Simulation summary

PBEsol+D3(BJ) run on SiC in Cmmm, No. 65, pressurized to 6 GPa finished: theoretical E_gap = 0.00 eV [observed: SiC (4H, P63mc) at ambient pressure: band gap 3.26 eV (300 K)]
optB86b-vdW run on In₄Se₃ in R3̄m, No. 166 finished: theoretical E_gap = 0.00 eV [observed: In4Se3 (Pnnm): band gap 0.65 eV]
HSE06 hybrid DFT run on ordered Hf₀.₂₅Zr₀.₇₅O₂ in P1, No. 1 finished: theoretical E_gap = 5.29 eV
GGA-PBEsol run on InNbO4 in I41/a, on the lattice of BiNbO4 finished: theoretical E_gap = 2.02 eV
r2SCAN meta-GGA run on Li₂ZnBr₄ in I4̄, No. 82 finished: theoretical E_gap = 4.53 eV
HSE06 hybrid DFT run on fluorite-type CoSi₂ in Fm3̄m, No. 225, uniaxial strain ∥ [111]: -3%, transverse dimensions constant finished: theoretical E_gap = 0.00 eV
TASK run on Al₂PAsO₈ in Cmmm, No. 65 finished: theoretical E_gap = 3.37 eV
r2SCAN meta-GGA run on ordered Zr₀.₅Hf₀.₅N in Pmma, No. 51 finished: theoretical E_gap = 0.00 eV
HSE06 hybrid DFT run on NiCu₄ in I4/m, No. 87, -2.4% biaxial strain parallel to (001) finished: theoretical E_gap = 0.00 eV [observed: unstrained Cu0.8Ni0.2 (alloy): band gap 0 eV (metallic, no gap)]
vdW-DF-cx run on SiTe2 in Ibam, +0.75% biaxial strain in the (001) plane finished: theoretical E_gap = 0.00 eV
HSE06 hybrid DFT run on Li₃H₃I₂ClBr₃ in Cm, No. 8, -0.5% biaxial strain parallel to (001) finished: theoretical E_gap = 5.07 eV
DFT-LDA run on BaCd₂AgSi in I4mm, No. 107 finished: theoretical E_gap = 0.00 eV